crystal  space group  case  method  result
L12 Ni3Pd  -  -  MEAM (force field)  lowest optical-branch frequency at the BZ center (negative for an imaginary mode) 170.2 cm^-1
Mg3CdSSeTe2  Pmm2, No. 25  -  LAK  electron effective mass 0.25 m_e
Al4As3P  P-43m, No. 215  -  LAK  calculated bandgap energy 2.10 eV
Cd4HgS5  Cm, No. 8  neutral V(S) (site 1 of 5), 30-atom cell  PBE  mean outward relaxation of the nearest neighbours around the defect -0.256 Å; max. displacement of host atoms 0.590 Å